DFT results

At the rev-vdW-DF2 level, a single Mg_Mo defect on a site 4.0 Å under the stepped (321) surface of Mo shows a Δz of Mg from the topmost clean-surface atoms (positive outward) of -4.01 Å, a Mg off-centering distance of 0.01 Å, a Mg–Mo NN distance of 2.76 Å, a partial charge on Mg from Bader analysis of 1.47 e and a largest atomic displacement in the host lattice of 0.08 Å.
According to rev-vdW-DF2, Mg_Si in MoSi2(112) (tetragonal phase, Si termination, depth 0.5 Å) has a Δz of Mg from the topmost clean-surface atoms (positive outward) of 0.13 Å, a Mg off-centering distance of 0.61 Å, a Mg–Si NN distance of 2.73 Å, a Mg–Mo NN distance of 2.85 Å, a partial charge on Mg from Bader analysis of 1.38 e and a largest atomic displacement in the host lattice of 0.32 Å.
According to rev-vdW-DF2, a single Mg-for-Al substitution in the terminating Al plane of Al3Ta(110) has a Δz of Mg from the topmost clean-surface atoms (positive outward) of 0.38 Å, a Mg off-centering distance of 0.38 Å, a Mg–Al NN distance of 2.79 Å, a Mg–Ta NN distance of 3.05 Å, a partial charge on Mg from Bader analysis of 1.27 e and a largest atomic displacement in the host lattice of 0.11 Å.
At the rev-vdW-DF2 level, Mg in place of one Cu atom in the top plane of the Cu(100) surface shows a Δz of Mg from the topmost clean-surface atoms (positive outward) of 0.43 Å, a Mg off-centering distance of 0.43 Å, a Mg–Cu NN distance of 2.64 Å, a partial charge on Mg from Bader analysis of 1.34 e and a largest atomic displacement in the host lattice of 0.06 Å.
According to rev-vdW-DF2, a single magnesium solute atom on a substitutional site 0.7 Å below the (10-10) surface of ruthenium has a Δz of Mg from the topmost clean-surface atoms (positive outward) of -0.27 Å, a Mg off-centering distance of 0.41 Å, a Mg–Ru NN distance of 2.66 Å, a partial charge on Mg from Bader analysis of 1.43 e and a largest atomic displacement in the host lattice of 0.12 Å.
According to rev-vdW-DF2, a single Mg_Ir defect on a site 4.6 Å under the stepped (211) surface of Ir has a Δz of Mg from the topmost clean-surface atoms (positive outward) of -4.59 Å, a Mg off-centering distance of 0.01 Å, a Mg–Ir NN distance of 2.72 Å, a partial charge on Mg from Bader analysis of 1.55 e and a largest atomic displacement in the host lattice of 0.03 Å.
According to rev-vdW-DF2, the Mg_Rh defect 4.3 Å beneath the Al/Rh-terminated (110) surface of RhAl has a Δz of Mg from the topmost clean-surface atoms (positive outward) of -4.26 Å, a Mg off-centering distance of 0.08 Å, a Mg–Al NN distance of 2.67 Å, a Mg–Rh NN distance of 2.87 Å, a partial charge on Mg from Bader analysis of 1.49 e and a largest atomic displacement in the host lattice of 0.16 Å.